DFT results

Y3InO [P63/mmc], S substituting for O, 1 in 6 | OFR2 (remark: doubtful: it includes the strain energy of another functional's geometry) | substitution energy 2.95 eV
Li7Mn5O12 [P2/m], substitutional iron on the manganese site (Fe_{Mn}) (site 1 of 3), 1 out of 10 | PBEsol (remark: doubtful: the run may have ended in a false, metastable or unconverged electronic or spin state) | substitution energy 0.97 eV
ordered InAs0.375Sb0.625 [Cm], substitutional silicon on the arsenic site (Si_{As}) (site 2 of 3), 1 out of 9 | PET-OMat-S (machine-learned potential) | substitution energy 1.26 eV
hexagonal MoSi2, substitutional lead on the silicon site (Pb_{Si}), 1 out of 18 | LDA (remark: doubtful: it includes the strain energy of another functional's geometry) | substitution energy 3.53 eV
LaAu6Si2 [P4/mmm], substitutional gallium on the silicon site (Ga_{Si}), 1 out of 8 | PBEsol | substitution energy -0.01 eV
Nb3Ru [Fm-3m], substitutional molybdenum on the niobium site (Mo_{Nb}) (next to 8 Nb), 1 out of 24 | HSE06 | substitution energy -0.36 eV
Pt2Si [I4/mmm], Mg substituting for Si, 1 in 8 | WC (remark: doubtful: it includes the strain energy of another functional's geometry) | substitution energy 0.87 eV
MgAgAs-type TiPtGe, substitutional ruthenium on the titanium site (Ru_{Ti}), 1 out of 8 | PBEsol (remark: doubtful: the cell isn't fully relaxed) | substitution energy 4.32 eV
NaCuHf2Se5 [P21/m], substitutional zinc on the copper site (Zn_{Cu}), 1 out of 4 | PET-OMat-S (machine-learned potential) | substitution energy 0.01 eV
Sc2HfRu3 [P-3m1], substitutional palladium on the ruthenium site (Pd_{Ru}) (next to 1 Hf and 7 Sc), 1 out of 18 | PBEsol | substitution energy -1.17 eV
SrMnF6 [R-3m], substitutional sulfur on the fluorine site (S_{F}), 1 out of 24 | SOGGA (remark: doubtful: it includes the strain energy of another functional's geometry) | substitution energy 5.26 eV
MgV2O4 [I41/amd], substitutional sodium on the magnesium site (Na_{Mg}), 1 out of 4 | r2SCAN+D3(BJ)-ATM (remark: not the ground state) | substitution energy 1.85 eV
NbAu2 [P6/mmm], substitutional manganese on the gold site (Mn_{Au}), 1 out of 18 | HSE06 (remark: doubtful) | substitution energy 0.11 eV
BaNiO3 [P63mc], substitutional cesium on the barium site (Cs_{Ba}), 1 out of 6 | OFR2 (remark: doubtful) | substitution energy 4.67 eV
CdF2 [P42/mnm], substitutional indium on the cadmium site (In_{Cd}), 1 out of 8 | HSE06 (remark: doubtful: it includes the strain energy of another functional's geometry) | substitution energy 0.46 eV
Cu2In2S3Te [C2], substitutional silver on the copper site (Ag_{Cu}), 1 out of 8 | r2SCAN+SOC (remark: doubtful: it includes the strain energy of another functional's geometry) | substitution energy 0.25 eV
Ta4WSe10, substitutional niobium on the tantalum site (Nb_{Ta}) (site 4 of 4) in a sheet, 1 out of 8 | r2SCAN | substitution energy -0.19 eV
Sn2S3Se [C2], Sb substituting for S (site 2 of 2), 1 in 18 | PET-OMat-S (machine-learned potential) | substitution energy 1.37 eV
In3AlP2Sb2 [Pm], substitutional tin on the phosphorus site (Sn_{P}) (next to 1 Al and 3 In), 1 out of 8 | PBEsol | substitution energy 1.26 eV
Nb2C [Pnma], substitutional vanadium on the niobium site (site 2 of 2), 1 out of 16 | HSE06 | substitution energy 0.42 eV
HfPtAl [P-62c], substitutional scandium on the hafnium site (Sc_{Hf}), 1 out of 12 | PBEsol | substitution energy -0.27 eV
Mg2Cd3S3Te2 [Cm], Sb substituting for S (site 2 of 3), 1 in 9 | TM (remark: doubtful: it includes the strain energy of another functional's geometry) | substitution energy 2.30 eV
ordered Hf0.25Ti0.75O2 [Immm], substitutional nitrogen on the oxygen site (N_{O}) (site 2 of 3), 1 out of 32 | optB88-vdW (remark: doubtful: it includes the strain energy of another functional's geometry) | substitution energy 4.80 eV
MoN [P3m1], substitutional cadmium on the molybdenum site (Cd_{Mo}), 1 out of 18 | AM05 (remark: doubtful: it includes the strain energy of another functional's geometry) | substitution energy 2.50 eV
4H-SnS2, substitutional manganese on the tin site (Mn_{Sn}), 1 out of 18 | PBEsol (remark: doubtful: it includes the strain energy of another functional's geometry) | substitution energy -0.39 eV
scheelite-type BaMoO4 [I41/a], substitutional titanium on the molybdenum site (Ti_{Mo}), 1 out of 4 | r2SCAN | substitution energy 2.47 eV
NaInSb [P1], substitutional tin on the antimony site (Sn_{Sb}) (8-fold site), 1 out of 12 | r2SCAN | substitution energy 0.81 eV
Ta4W3 [R-3m], substitutional niobium on the tantalum site (Nb_{Ta}) (next to 5 Ta and 3 W), 1 out of 16 | HSE06 | substitution energy -0.04 eV
SrCd2As2 [P-3m1], Cu substituting for Cd, 1 in 12 | r2SCAN (remark: doubtful) | substitution energy 1.06 eV
Ti4SnBiN2 [P-6m2], substitutional arsenic on the bismuth site (As_{Bi}), 1 out of 4 | r2SCAN (remark: doubtful) | substitution energy -1.40 eV
Cs3RbCu2P2 [Pm], substitutional silicon on the phosphorus site (Si_{P}) (10-fold site), 1 out of 8 | LDA (remark: doubtful: it includes the strain energy of another functional's geometry) | substitution energy 2.09 eV
Ca2RhAgN [P4/mmm], substitutional cadmium on the calcium site (Cd_{Ca}), 1 out of 12 | r2SCAN | substitution energy 2.04 eV